DFT results

With transition-state theory with Eckart tunneling on PBE0-D3(BJ)//ωB97X-D3(BJ), we obtain for the gas-phase oxidative addition Pt(CH3)2(cod) + Cl2 → Pt(CH3)2(cod)Cl2 (cod: 1,5-cyclooctadiene) (remark: the same calculation in ωB97M-V missed its lab check on rates; may be far slower at low pressure) a log10 of the high-pressure-limit rate constant (cm³ molecule⁻¹ s⁻¹) at 100 °C of -26.6, a log10 of the high-pressure-limit rate constant (cm³ molecule⁻¹ s⁻¹) at 200 °C of -23.9, a log10 of the high-pressure-limit rate constant (cm³ molecule⁻¹ s⁻¹) at 300 °C of -22.0 and a log10 of the high-pressure-limit rate constant (cm³ molecule⁻¹ s⁻¹) at 400 °C of -20.8. Calculations on the reaction of Al(CH3)2F with HF to form Al(CH3)F2 and CH4 in the gas phase with transition-state theory with Eckart tunneling on r2SCAN-D4//ωB97X-D3(BJ) (remark: the same calculation in ωB97M-V missed its lab check on rates; overstated, as the saddle lies below the reactants) yield a log10 of the high-pressure-limit rate constant (cm³ molecule⁻¹ s⁻¹) at 100 °C of -9.3, a log10 of the high-pressure-limit rate constant (cm³ molecule⁻¹ s⁻¹) at 200 °C of -9.6, a log10 of the high-pressure-limit rate constant (cm³ molecule⁻¹ s⁻¹) at 300 °C of -10.0 and a log10 of the high-pressure-limit rate constant (cm³ molecule⁻¹ s⁻¹) at 400 °C of -10.4.